Computed values

## chd* → cyclo[CH2CHCHCHCHCH]* + H* on Mo(110) with 3.6 PF3 nm⁻² preadsorbed, 1.12 nm² cell, chd: 1,3-cyclohexadiene
rev-vdW-DF2 results
remark: this method missed its lab check on clean surfaces' barriers
intrinsic activation energy of the surface step, from the adsorbed reactant: 0.20 eV
ΔΔE_TS (covered − clean, each vs. gas phase): -0.05 eV

## amorphous-phase GeSe, reaction Ge-Ge + H2 → Ge-H + H-Ge of one molecule with one Ge-Ge bond, at one 2.72 Å bond picked as typical, with the attacked Ge bonded to 2 Se and 1 Ge, and the leaving Ge to 2 Se and 2 Ge at angles of 114°, 115° and 127° to the bond, with the molecule beside it, before it reacts
r2SCAN+rVV10 results
remark: a learned potential made the glass
attacked-Ge Bader charge: 0.58 e
Bader effective charge of the departing Ge atom: 0.45 e
Bader charge q of the attacking H from the incoming molecule: -0.06 e
q_Bader(transferred H): 0.03 e